Calculated properties

amorphous indium gallium oxide with an atomic In:Ga ratio of 1:5, O atom (neighbours Ga at 1.86 Å (which has 4 O), Ga at 1.98 Å (5 O), In at 2.17 Å (6 O); 2.86 Å from the defect) at an O vacancy with one H 3.0 Å away (charge 0; as H on metal; the missing O was bonded to 3 Ga; the metals nearest to the vacant site are Ga at 1.6 Å, Ga at 1.8 Å, Ga at 2.2 Å, Ga at 3.5 Å and Ga at 3.5 Å); HSE06 on r2SCAN geometries (remark: not checked against measurements; a learned potential made the glass; this form is never the stable one in HSE06); oxygen-17 isotropic hyperfine coupling (HFC): -59.0 MHz; ¹⁷O hyperfine tensor eigenvalue closest to zero: -40.0 MHz; intermediate-magnitude ¹⁷O A-tensor principal component: -41.0 MHz; ¹⁷O hyperfine coupling A_zz (largest-magnitude principal value): -97.0 MHz
amorphous indium gallium zinc oxide with an atomic ratio of In:Ga:Zn = 2:1:1, O atom (neighbours Zn at 2.04 Å (which has 4 O), Zn at 2.10 Å (4 O), In at 2.15 Å (5 O), In at 2.16 Å (5 O); 3.14 Å from the defect) at an O vacancy with one H 2.0 Å away (charge 0; as H on metal; the missing O was bonded to 2 In and 2 Zn; the metals nearest to the vacant site are In at 2.1 Å, In at 2.2 Å, Zn at 2.2 Å, Zn at 2.4 Å and Zn at 3.4 Å); LAK on r2SCAN geometries (remark: not checked against measurements; a learned potential made the glass; it may ionize in a larger cell; this form is never the stable one in HSE06); oxygen-17 isotropic hyperfine coupling (HFC): -59.5 MHz; ¹⁷O hyperfine tensor eigenvalue closest to zero: -51.7 MHz; intermediate-magnitude ¹⁷O A-tensor principal component: -51.9 MHz; ¹⁷O hyperfine coupling A_zz (largest-magnitude principal value): -75.0 MHz